rev-vdW-DF2 gives the band of the Si-O stretch of O bonded to Hf and Si (mixed with the Hf-O stretch of O bonded to Hf and Si; one mode per cell) at the reacting site before the step O-HfI3* + H2S → O-HfI2(SH)* + HI (earlier: HfI4 binds at O-H and loses I as HI) on α-cristobalite SiO2(101) with a single-silanol density of 4.9 nm⁻² (A_cell = 1.6 nm²) (remark: not checked against measurements) a per-cell infrared absorption intensity for light polarized normal to the surface of 400 km/mol. GGA-PBEsol predicts that the band of the bend of SiH bonded to three Si (2 modes per cell) at the reacting site before the step N-H* + SiMe3(NMe2) → N-SiMe3* + HNMe2 on Si(100)-(2×1), with one NH2 and one H on each dimer, and every NH2 on the same side of the row (1.2 nm² cell) (remark: not checked against measurements) has a per-cell infrared absorption intensity for light polarized normal to the surface of 0.2 km/mol. HSE06-D3(BJ) predicts that the band of the scissor of NH2 bonded to Si (2 modes per cell) at the reacting site after the step N-H* + RuCp2 → N-Ru(C5H5)* + CpH on β-Si3N4(0001) covered with NH2 (6.0 nm⁻²) and NH (6.0 nm⁻²) (A_cell = 1.5 nm²) (remark: not checked against measurements; the product may have lower forms) has a per-cell infrared absorption intensity for light polarized normal to the surface of 14 km/mol. r2SCAN+rVV10 gives the band of the C-H stretch of CH3 bonded to Ru and Si (the 2nd highest in wavenumber of 3 such; one mode per cell) at the reacting site before the step Cl* + SiMe3* → SiMe3Cl (earlier: SiMe3Cl dissociates at its bond to Cl) on clean (0001) surface of ruthenium (A_cell = 1.0 nm²) (remark: not checked against measurements) a per-cell infrared absorption intensity for light polarized normal to the surface of 0.2 km/mol.